{"formula": "Mo4Ir2PtAg", "sg": "Pmm2", "xc": "SevenNet-0 (machine-learned potential)", "remark": "without LO-TO splitting", "highest Γ-point phonon frequency [1/cm]": 195}
{"formula": "monoclinic CoPtNi4", "sg": "#12", "xc": "EAM (force field)", "remark": "without LO-TO splitting", "highest Γ-point phonon frequency [1/cm]": 301}
{"formula": "trigonal RbLiTiF6", "sg": "#149", "xc": "PET-MAD-S 1.6 (machine-learned potential)", "remark": "without LO-TO splitting", "highest Γ-point phonon frequency [1/cm]": 601}
{"formula": "trigonal Cd2Al2Se3Te2", "sg": "#164", "xc": "rev-vdW-DF2", "remark": "without LO-TO splitting", "highest Γ-point phonon frequency [1/cm]": 438}
{"formula": "monoclinic C9H9ClO3", "sg": "#4", "case": "0.5 GPa", "xc": "rVV10", "remark": "without LO-TO splitting", "highest Γ-point phonon frequency [1/cm]": 3148}
{"formula": "MnIr2In4", "sg": "R-3m", "xc": "MACE-MPA-0 (machine-learned potential)", "remark": "not the ground state; without LO-TO splitting", "highest Γ-point phonon frequency [1/cm]": 168}
{"formula": "monoclinic C10H4Cl4N2O2", "sg": "#15", "case": "3 GPa", "xc": "rVV10", "remark": "without LO-TO splitting", "highest Γ-point phonon frequency [1/cm]": 3129}
{"formula": "orthorhombic POCl3", "sg": "#31", "xc": "rev-vdW-DF2", "remark": "without LO-TO splitting", "highest Γ-point phonon frequency [1/cm]": 1235}
{"formula": "tetragonal ZrPd5Ga", "sg": "#123", "xc": "HISS", "remark": "without LO-TO splitting", "highest Γ-point phonon frequency [1/cm]": 248}
{"formula": "tetragonal CoNb2O6", "sg": "#136", "xc": "CHGNet 0.3.0 (machine-learned potential)", "remark": "without LO-TO splitting", "highest Γ-point phonon frequency [1/cm]": 790}
{"formula": "rhombohedral Fe3RhSi4", "sg": "#146", "xc": "r²SCAN", "remark": "doubtful; without LO-TO splitting", "highest Γ-point phonon frequency [1/cm]": 444}
{"formula": "tetragonal SrLaCu2Sn12", "sg": "#139", "xc": "PET-OMAD-S (machine-learned potential)", "remark": "without LO-TO splitting", "highest Γ-point phonon frequency [1/cm]": 146}
{"formula": "trigonal Cr3Co4Sn2", "sg": "#164", "xc": "PET-OMat-S (machine-learned potential)", "remark": "not the ground state; without LO-TO splitting", "highest Γ-point phonon frequency [1/cm]": 261}
{"formula": "hexagonal ordered InSe0.5S0.5", "sg": "#187", "xc": "LDA", "remark": "without LO-TO splitting", "highest Γ-point phonon frequency [1/cm]": 282}
{"formula": "tetragonal MnAlSn", "sg": "#129", "xc": "PBEsol", "remark": "without LO-TO splitting", "highest Γ-point phonon frequency [1/cm]": 310}
{"formula": "Ti2BiAs", "sg": "R-3m", "xc": "PET-MAD-S 1.6 (machine-learned potential)", "remark": "without LO-TO splitting", "highest Γ-point phonon frequency [1/cm]": 302}